Computed values

1. GeHf (Fm-3m): DFT-PBEsol density 10.80 g/cm³, mean distance to the nearest neighbour 2.683 Å, lattice constant a 5.365 Å, mean distance from the Ge site to its 6 nearest neighbours 2.683 Å
2. TiS2 (P-3m1): PBE+D3(BJ) density 3.459 g/cm³, mean distance to the nearest neighbour 2.408 Å, lattice constant a 3.356 Å, lattice constant c 5.513 Å, mean distance from the Ti site to its 6 nearest neighbours 2.408 Å; vs measured: density 3.22 g/cm³ (approximate), a = 3.4, c = 5.7 Å (1T)
3. ZrGe2Si3N8 (C2): DFT-r2SCAN density 4.671 g/cm³, mean distance to the nearest neighbour 1.767 Å, lattice constant a 9.544 Å, lattice constant b 6.686 Å, lattice constant c 6.542 Å, β of the conventional cell 132.5 °
4. Cr2AlVSe6 (R3): DFT-PBEsol density 5.594 g/cm³, mean distance to the nearest neighbour 2.501 Å, lattice constant a 6.282 Å, lattice constant c 17.08 Å, mean distance from the V site to its 8 nearest neighbours 2.631 Å
5. Hg2F (P-3m1): DFT-PBEsol density 12.72 g/cm³, mean distance to the nearest neighbour 2.602 Å, lattice constant a 2.985 Å, lattice constant c 7.111 Å, mean distance from the Hg site to its 3 nearest neighbours 2.602 Å
6. otavite (CCdO3) (R-3c): DFT-PBEsol density 4.983 g/cm³, mean distance to the nearest neighbour 1.495 Å, lattice constant a 4.960 Å, lattice constant c 16.18 Å, mean distance from the Cd site to its 6 nearest neighbours 2.297 Å; vs measured: density 4.96 g/cm³ (otavite, synthetic), a = 4.923, c = 16.287 Å (calcite type)
7. Al2BaHfO6 (P21/m): DFT-PBEsol density 5.651 g/cm³, mean distance to the nearest neighbour 1.869 Å, lattice constant a 5.311 Å, lattice constant b 9.595 Å, lattice constant c 5.371 Å, β of the conventional cell 90.18 °
8. Na2O (Pn-3m): DFT-PBE density 1.595 g/cm³, mean distance to the nearest neighbour 2.188 Å, lattice constant a 5.053 Å, mean distance from the Na site to its 2 nearest neighbours 2.188 Å; vs measured: Na2O (Fm-3m): density 2.36 g/cm³